We ran GGA-PBEsol on Ag substituting for Mg in CaMg2Co9 in C2/m (1 in 6) and found that its mean density of states in a window of roughly ±0.4 eV centred on EF is 1.188 states/eV per atom, its spin polarization near EF is -66.67 %, its total spin magnetic moment of the cell is 40.69 μB and its maximum spin magnetic moment on a single atom is 1.706 μB.